Computed values

| compound | symmetry | theory | mass per unit volume [g/cm3] | average nearest-neighbor distance ⟨d$_{NN}$⟩ [angstrom] | lattice parameter a [angstrom] | b [angstrom] | length of lattice vector c [angstrom] | β (conventional cell) [degrees] |
|---|---|---|---|---|---|---|---|---|
| Hf$_2$Zr$_2$TaNbN$_6$ | C2 | PBEsol | 11.09 | 2.213 | 5.471 | 9.516 | 5.468 | 109.3 |